Calculated properties

Task: estimate the r2SCAN+U result for Co3O8Zn2 (P63mc, no. 186).
Answer: rigidity modulus 69 GPa and modulus of elasticity 184 GPa

Task: estimate the r²SCAN result for RaRhCuH6 (P-6m2).
Answer: formation energy per atom -0.3 eV atom⁻¹